First-principles data

orthorhombic AsGa3InP3 (Amm2), -0.5% uniaxial deformation along [001] by MACE-MPA-0+D3(BJ) (machine-learned potential) → energy relative to the unstrained cell 0.127 meV/atom, uniaxial stress, positive in tension -0.365 GPa
monoclinic ordered Si0.5Sn0.25Ge0.25 (Cc), +2% uniaxial deformation along [001] by DFT-r2SCAN → energy relative to the unstrained cell 3.835 meV/atom, uniaxial stress, positive in tension 2.560 GPa